compound; system; method; remark; result
thermal ALD of Ru on Ru(10-15) from Ru(C6H6)(chd), then HCOOH; doses: 10 Pa for 2 s then 100 Pa for 10 s, with 5 s purges, chd: 1,3-cyclohexadiene; a mean-field microkinetic model on r2SCAN+rVV10//rev-vdW-DF2 (worse than guessing on published processes); "this model missed its lab check; every site acts as a step edge in the model; the precursor already loosens a ligand as it lands; the model has no sink for the precursor's carbon, so any that stays limits growth; unlimited, CVD-like growth from an endless supply of gas, with solid C favoured"; net Ru gain per ALD cycle at a substrate temperature of 400 °C 40 atoms/nm²
thermal ALD of RuSi on Ru/Si-terminated CsCl-type RuSi(110) from Ru(acac)3, then SiH4, then H2; doses: 10 Pa for 2 s then 100 Pa for 10 s then 100 Pa for 10 s, with 5 s purges, acac: acetylacetonate; a mean-field microkinetic model on r2SCAN+rVV10//rev-vdW-DF2 (worse than guessing on published processes); "this model missed its lab check; the model has no sink for the precursor's carbon, so any that stays limits growth; saturation is unsure, as dense layers rebuild the surface; no growth of RuSi, with solid SiO2 favoured; that may be false, as this functional puts deposition too far uphill"; "net Ru gain per ALD cycle at a substrate temperature of 200 °C 0.00 atoms/nm²; net Si gain per ALD cycle at a substrate temperature of 200 °C 0.00 atoms/nm²; net Ru gain per ALD cycle at a substrate temperature of 300 °C 0.13 atoms/nm²; net Si gain per ALD cycle at a substrate temperature of 300 °C 0.20 atoms/nm²"